Computed values

Cu2ZnGeTeS3 (Cm, No. 8)
functional: AMSET without the carriers' screening of phonons (r2SCAN's bands fitted to HSE06's, with spin-orbit coupling)
share of polar phonons in the pure crystal's scattering of electrons at 300 K: 94 %
ratio of the best axis's peak power factor with electrons at 300 K by AMSET to the worst axis's at that doping: 1.4
peak power factor with electrons at 300 K by AMSET along the best axis: 9.0 μW/(cm K²)
conductivity with 10¹⁹ electrons per cm³ at 300 K by AMSET: 385 S/cm
mobility with 10¹⁹ electrons per cm³ at 300 K by AMSET: 241 cm²/(V s)

Mg2SnGeN4 (Pmn2_1, No. 31)
functional: AMSET without the carriers' screening of phonons (r2SCAN's bands fitted to HSE06's, with spin-orbit coupling)
share of polar phonons in the pure crystal's scattering of electrons at 300 K: 64 %
ratio of the best axis's peak power factor with electrons at 300 K by AMSET to the worst axis's at that doping: 1.3
peak power factor with electrons at 300 K by AMSET along the best axis: 4.7 μW/(cm K²)
conductivity with 10¹⁹ electrons per cm³ at 300 K by AMSET: 285 S/cm
mobility with 10¹⁹ electrons per cm³ at 300 K by AMSET: 178 cm²/(V s)